First-principles data

formula, space group, case, method, defect formation enthalpy ΔHf [eV]
tetragonal Ba2CuGa3Al4, P-4m2, "neutral vacancy on the barium sublattice (V_Ba), 30 atoms per supercell, pure elements as reference", PET-OMat-S (machine-learned potential), 2.82
monoclinic BaPtPd2, C2/m, "neutral vacancy on the palladium sublattice (V_Pd), 36 atoms per supercell, pure elements as reference", PET-MAD-S 1.6 (machine-learned potential), 1.45